Computed values

AlH3(N(CH3)3) adsorbed on Ru(0001) precovered with 13.8 Al per nm², in-plane cell area 1.02 nm² | r2SCAN+rVV10//rev-vdW-DF2 (remark: the same calculation in rev-vdW-DF2 missed its lab check on clean surfaces; an adsorbed state may be short-lived; it may split as it lands) | ΔE_ads relative to the clean surface (positive = weaker adsorption) 3.52 eV
Mo((CH3)3CN)2(N(CH3)2)2 adsorbed on Mo(321) precovered with 5.4 Al per nm², in-plane cell area 1.67 nm² | RPBE//rev-vdW-DF2 (remark: the same calculation in rev-vdW-DF2 missed its lab check on clean surfaces; an adsorbed state may be short-lived) | ΔE_ads relative to the clean surface (positive = weaker adsorption) 1.71 eV